First-principles data

HSE06 gives SrVF6 in R-3m (+2% biaxial strain in the (11-20) plane, other dimensions held) (remark: doubtful: the cells may differ in a second way, such as a distortion that only some of them made, so their differences needn't come from the stated change) a calculated energy gap of 3.30 eV.

r2SCAN predicts that ordered YGa0.5Al0.5 in Fm-3m has a density of 4.942 g cm⁻³, a mean nearest-neighbour distance of 3.106 angstrom, a unit cell dimension a of 7.172 angstrom and an average nearest-neighbor distance at the 8-coordinate Y site of 3.106 angstrom.

WC predicts that cerium tin oxide (CeSnO4) in P4/mmm (-1.5% biaxial strain in the (001) plane) has a calculated energy gap of 0.80 eV.

PBEsol gives the Mg-Au-Cu compound Mg2AuCu in P4/mmm a Debye temperature derived from elastic moduli of 274.1 K.

r2SCAN predicts that molybdenum (Mo) in Ibam has a N(E) within ~0.2 eV of E_F of 1.022 states/eV per atom.

r2SCAN predicts that KNa2TlBrCl3 in Pm has an average volume per atom of 28.0 Å3/atom.

r2SCAN predicts that ordered AlP0.25As0.75 in Pmm2 has a frequency of the lowest Γ-point optical mode (negative values denote imaginary frequencies) of 93.30 1/cm, a directionally averaged lattice thermal conductivity κ_L at 300 K of 55.61 W m⁻¹ K⁻¹ and a lattice thermal conductivity (κ_xx + κ_yy + κ_zz)/3 at 300 K with one isotope per element of 55.61 W m⁻¹ K⁻¹.

HSE06 gives La3SbAs2 in Immm a calculated energy gap of 0.00 eV.

PBEsol gives the Ta-Co-Ga compound TaCo2Ga in Fm-3m a calculated energy gap of 0.00 eV.

SevenNet-0 (machine-learned potential) predicts that InGa2AsSb2 in P3m1 (-3.6% biaxial strain in the (0001) plane) has an E(ε) − E(0) of 16.72 meV/atom and a direction-averaged in-plane stress σ_ip (positive for tension) of -2.579 GPa.

M06 predicts that strontium magnesium sulfide (Sr5MgS6) in C2/m has a calculated energy gap of 4.38 eV.

r2SCAN gives Sr2Ag2PAs in P-6m2 (at 2 GPa) an average volume per atom of 23.3 Å3/atom.